Computed values

When the (010) surface of C4TaTc4Zr3 (space group Pma2, #28) is calculated with PBEsol, the surface energy is 2.06 J/m2.
We ran r²SCAN on the (311) surface of AlCr4LiS8 (space group F-43m, #216) and found that its surface energy is 0.73 J/m2.
When the (311) surface of TiAg7 (space group Fm-3m) is calculated with r²SCAN, the surface energy is 1.11 J/m2.
We ran r²SCAN on the (2-1-13) surface of O12RhW3Y (space group R-3, #148) (remark: perhaps lowered by a distortion) and found that its surface energy is 0.67 J/m2.
When the (210) surface of La2Tc2O7 (space group Fd-3m) is calculated with r²SCAN (remark: may be polar), the surface energy is 1.60 J/m2.
We ran r²SCAN on the (012) surface of GaIr2Mn4Os (space group Pmm2, #25) and found that its surface energy is 2.29 J/m2.
We ran r²SCAN on the (10-11) surface of CdK4PSb (space group R3m, #160) and found that its surface energy is 0.19 J/m2.
We ran PBEsol on the (111) surface of Ga3Ni5Sc8 (space group Pm-3m, #221) (no spin) and found that its surface energy is 1.53 J/m2.
When the (101) surface of GeMg4Ni2O8 (space group I4/mmm, #139) is calculated with r²SCAN, the surface energy is 2.36 J/m2.
We ran r²SCAN+rVV10 on the (110) surface of B8H6O15 (space group Pc, #7) and found that its surface energy is 0.54 J/m2.
We ran r²SCAN on the (301) surface of Al2O7Sr2Ti (space group P-421m, #113) and found that its surface energy is 1.20 J/m2.
When the (11-24) surface of AsHgK (space group P63/mmc, #194) is calculated with r²SCAN+rVV10, the surface energy is 0.45 J/m2.